Computed values

| crystal | space group | theory | remark | result |
|---|---|---|---|---|
| HgSn2Pb2Se5 | Cm, #8 | LDA | - | hole effective mass mh* harmonically averaged over directions 0.193 mₑ |
| Al6PAs5 | P-4m2, #115 | r2SCAN | - | hole effective mass mh* harmonically averaged over directions 0.284 mₑ |
| VAgCu2Te4 | P-42m, #111 | LDA | - | hole effective mass mh* harmonically averaged over directions 0.375 mₑ; VRH shear modulus G 17.78 GPa; E_Hill 45.59 GPa; highest Γ-point phonon frequency of the simulation cell 286.3 cm-1; Poisson's ratio (Hill) 0.282; polycrystalline longitudinal sound velocity 2.982 km s⁻¹ |
| TaSe2H | R3m, #160 | SCAN | - | hole effective mass mh* harmonically averaged over directions 0.899 mₑ |
| Al2GaYN4 | Pmm2, #25 | GAM | - | hole effective mass mh* harmonically averaged over directions 1.725 mₑ; VRH shear modulus G 70.52 GPa; E_Hill 182.1 GPa; Poisson's ratio (Hill) 0.291; polycrystalline longitudinal sound velocity 7.388 km s⁻¹ |
| Ga2Zn2O5 | R3m, #160 | LDA | - | hole effective mass mh* harmonically averaged over directions 1.208 mₑ |
| Ba2Sc2O5 | C2/m | PBEsol | doubtful: two programs disagree under PBEsol | hole effective mass mh* harmonically averaged over directions 1.928 mₑ |
| Zn2CdMg2Se5 | I-4m2, #119 | PBEsol | - | hole effective mass mh* harmonically averaged over directions 0.324 mₑ; VRH shear modulus G 18.90 GPa; E_Hill 50.82 GPa; single-crystal elastic constant C11 86.67 GPa; single-crystal elastic constant C12 29.55 GPa |